{"formula": "D03 GaFe3", "xc": "MACE-MPA-0 (machine-learned potential)", "formation energy from the elements [eV/atom]": -0.11}
{"formula": "Nb2Mo3", "sg": "C2/m", "xc": "PBE", "volume [Å^3/atom]": 16.6}
{"formula": "Al6C3SeS2 (10-10) surface", "sg": "P31m, No. 157", "case": "d_slab = 15.5 Å", "xc": "PBEsol", "mean distance to the closest neighbouring atom [Å]": 2.026, "z_max − z_min of the slab's atomic positions [Å]": 14.46, "minimum atomic pair distance r_min [Å]": 1.834}
{"formula": "MoSi7C8", "sg": "R3m", "xc": "LDA", "remark": "doubtful: it includes the strain energy of another functional's geometry", "formation energy from the elements [eV/atom]": -0.12}
{"formula": "Ta-Al compound Ta3Al5", "sg": "P4/mmm, No. 123", "case": "neutral Ta vacancy defect (site 3 of 3), supercell of 32 atoms", "xc": "PBE", "average outward relaxation of the first-neighbor shell around the defect [Å]": -0.053, "max. displacement of host atoms [Å]": 0.063}
{"formula": "Au-Cu-Sn compound AuCuSn2", "sg": "Pnnm, No. 58", "case": "(001) surface, d_slab = 8.6 Å", "xc": "PBEsol", "density of states within about 0.2 eV of the Fermi energy [states/eV per atom]": 0.363}
{"formula": "zinc-blende Si0.5Ge0.5 (110) surface", "case": "17.8 Å slab, dangling bonds saturated with H", "xc": "PBE", "film thickness t between the outermost non-hydrogen atom centers [Å]": 15.80, "smallest separation between two non-hydrogen atoms [Å]": 2.410}
{"formula": "W-Ni compound WNi", "sg": "P4/mmm, No. 123", "case": "neutral W vacancy defect, 32-atom cell, W-rich growth conditions", "xc": "PET-OMat-S (machine-learned potential)", "formation energy E_f [eV]": 1.84}